DFT results

An O atom (bonded to 2 Ga and 1 Zn; 2.83 Å from the defect) at an O vacancy holding one H (charge +1; as H on metal; the missing O was bonded to 2 In and 1 Ga; nearest metals Ga at 1.7 Å, In at 2.0 Å, In at 2.4 Å, Ga at 3.3 Å and Zn at 3.8 Å) in low-density non-crystalline InGaZnO4 (mass density 4.75 g/cm³) was studied in r²SCAN (remark: such values missed their lab check; a learned potential made the glass; the sign means little, as η is near 1), where its ¹⁷O quadrupole coupling constant (C_Q) equals -4.76 MHz and its quadrupole asymmetry parameter η equals 0.93.